DFT results

Crystal	Symmetry	experiment	Theory	Remark	Result
inverse trirutile Cr2WO6	-	ordered moment 2.14 μB (for Cr, 4.2 K)	r2SCAN+U	-	largest local moment 2.40 μB; magnetization 0.00 T; energy advantage of parallel spin alignment over the best alternative arrangement -10 meV per magnetic atom
Mn2(TeO3)3	P212121	-	r²SCAN	-	largest local moment 3.33 μB; magnetization 0.50 T; energy advantage of parallel spin alignment over the best alternative arrangement 1 meV per magnetic atom
cubic SrVO3	Pm-3m, No. 221	-	r2SCAN+rVV10	the magnetic order is undecided	largest local moment 0.82 μB; magnetization 0.21 T; Fermi-level spin polarization magnitude 98 %; energy advantage of parallel spin alignment over the best alternative arrangement 2 meV per magnetic atom
Al4V2O9	P-3c1, No. 165	-	HSE06	-	largest local moment 1.53 μB; magnetization 0.00 T; energy advantage of parallel spin alignment over the best alternative arrangement -2 meV per magnetic atom
Fe9Sn5	P-6m2, No. 187	-	r²SCAN	-	largest local moment 2.69 μB; magnetization 1.18 T; Fermi-level spin polarization magnitude 9 %; energy advantage of parallel spin alignment over the best alternative arrangement 11 meV per magnetic atom
Mg4Mo2O9	C2/c, No. 15	-	r2SCAN+U	-	largest local moment 0.49 μB; magnetization 0.15 T; energy advantage of parallel spin alignment over the best alternative arrangement 0.6 meV per magnetic atom
GaCrO4	Cmcm, No. 63	-	HSE06	-	largest local moment 0.78 μB; magnetization 0.00 T; energy advantage of parallel spin alignment over the best alternative arrangement -2 meV per magnetic atom
HfFe2Si2	I4/mmm, No. 139	-	r²SCAN	-	largest local moment 2.51 μB; magnetization 0.00 T; Fermi-level spin polarization magnitude 0.00 %; energy advantage of parallel spin alignment over the best alternative arrangement -18 meV per magnetic atom
Sc4Nb4F27	P-1, No. 2	-	r²SCAN	the magnetic order is undecided	largest local moment 0.76 μB; magnetization 0.07 T; energy advantage of parallel spin alignment over the best alternative arrangement -2 meV per magnetic atom
Ba7LaMnNb15O48	P1, No. 1	-	r²SCAN	the magnetic order is undecided	largest local moment 2.44 μB; magnetization 0.03 T
Mn2AuTe6	Pnnm	-	r²SCAN	the magnetic order is undecided	largest local moment 4.28 μB; magnetization 0.40 T; Fermi-level spin polarization magnitude 93 %; energy advantage of parallel spin alignment over the best alternative arrangement 2 meV per magnetic atom
NaGdCuGe24Si32P5	P1, No. 1	-	r²SCAN	the magnetic order is undecided	largest local moment 7.02 μB; magnetization 0.06 T; energy advantage of parallel spin alignment over the best alternative arrangement -0.1 meV per magnetic atom
RbSr4GdAg6(AsO4)6	P-1	-	r²SCAN	the magnetic order is undecided	largest local moment 6.85 μB; magnetization 0.13 T; energy advantage of parallel spin alignment over the best alternative arrangement 0.0 meV per magnetic atom
Y5IrSn3	P63/mcm	-	r²SCAN	the magnetic order is undecided	largest local moment 0.09 μB; magnetization 0.00 T; Fermi-level spin polarization magnitude 9 %
Fe2W2MoO12	P-1, No. 2	-	r2SCAN+U	-	largest local moment 4.04 μB; magnetization 0.00 T; energy advantage of parallel spin alignment over the best alternative arrangement -5 meV per magnetic atom
Hf2TiVTe2	P4mm, No. 99	-	r2SCAN+D4	the magnetic order is undecided	largest local moment 1.97 μB; magnetization 0.13 T; Fermi-level spin polarization magnitude 27 %; energy advantage of parallel spin alignment over the best alternative arrangement 3 meV per magnetic atom
PrFeGe2O7	P21/c	-	r2SCAN+U	4f moments left out	largest local moment 3.91 μB; magnetization 0.00 T; energy advantage of parallel spin alignment over the best alternative arrangement -5 meV per magnetic atom
Mg2Tc(BF4)6	R-3, No. 148	-	r2SCAN+rVV10	the magnetic order is undecided	largest local moment 3.58 μB; magnetization 0.15 T; energy advantage of parallel spin alignment over the best alternative arrangement 0.0 meV per magnetic atom
Sc6MgN2	P-3m1, No. 164	-	r²SCAN	the magnetic order is undecided	largest local moment 0.48 μB; magnetization 0.00 T; Fermi-level spin polarization magnitude 0.00 %; energy advantage of parallel spin alignment over the best alternative arrangement -1 meV per magnetic atom
Nd3Cu2Ti(PO4)(SO4)3(TeO3)4	P1	-	r2SCAN+U	4f moments left out	largest local moment 0.74 μB; magnetization 0.00 T; energy advantage of parallel spin alignment over the best alternative arrangement -0.7 meV per magnetic atom
Ac4Co3WO12	P21/c, No. 14	-	r2SCAN+U	-	largest local moment 2.57 μB; magnetization 0.00 T; energy advantage of parallel spin alignment over the best alternative arrangement -53 meV per magnetic atom
U3Rh4P4	Immm, No. 71	-	r²SCAN	-	largest local moment 2.00 μB; magnetization 0.00 T; Fermi-level spin polarization magnitude 0.00 %; energy advantage of parallel spin alignment over the best alternative arrangement -9 meV per magnetic atom
WNi10Cu6Al	Pmm2, No. 25	-	r²SCAN	the magnetic order is undecided	largest local moment 0.41 μB; magnetization 0.09 T; Fermi-level spin polarization magnitude 34 %; energy advantage of parallel spin alignment over the best alternative arrangement 2 meV per magnetic atom
CoVTe2	P-3m1	-	r²SCAN	-	largest local moment 2.40 μB; magnetization 0.57 T; Fermi-level spin polarization magnitude 92 %; energy advantage of parallel spin alignment over the best alternative arrangement 11 meV per magnetic atom